Calculated properties

- In4Al3P2As5 (#160): HSE06 hybrid DFT (remark: doubtful: it includes the strain energy of another functional's geometry) E_form -0.45 eV per atom
- chalcopyrite CdSnAs2: r2SCAN meta-GGA E_form -0.21 eV per atom; vs observed: formation enthalpy -60.7 kJ/mol
- beta-SnS: RPA@r2SCAN E_form -0.55 eV per atom; vs observed: SnS (Pnma): formation enthalpy -100 kJ/mol (298 K)
- C3Cl3N3 (#15): r2SCAN+D3(BJ) (remark: doubtful: it includes the strain energy of another functional's geometry) E_form -0.08 eV per atom
- CuSnSb (#156): DFT-LDA (remark: doubtful: it includes the strain energy of another functional's geometry) E_form 0.06 eV per atom
- K3InH2F4 (#12): r2SCAN meta-GGA E_form -2.09 eV per atom
- SrMgF4 (#88): SevenNet-l3i5 (machine-learned potential) E_form -3.73 eV per atom
- ordered Zr0.75Ti0.25Bi (#156): vdW-DF3-opt1 E_form -0.28 eV per atom